First-principles data

Compound  Space group  Case  Functional  Electronic density of states near the Fermi level (within about 0.4 eV) [states/eV per atom]  Spin polarization P close to the Fermi level [%]  Largest on-site spin moment [Bohr magnetons]
Ta2MoCo8Ni  P3m1  -  DFT (r2SCAN)  1.075  -23.14  1.803
Y-Ni-In compound YNi<sub>4</sub>In  F-43m, cubic  Fe replacing Ni, substitution level 1/16  hybrid DFT (HSE06)  0.400  -2.03  3.326